DFT results

formula; symmetry; system; functional; result
Ge₂Sn; No. 119; -; r2SCAN; density of states within about 0.2 eV of the Fermi level 0.029 states/eV per atom
Ag₃BaTe₃; No. 148; neutral barium monovacancy, 28-atom supercell; r2SCAN; "mean outward shift of the defect site's first shell of neighbours -0.070 Å; largest shift of a host atom 0.147 Å"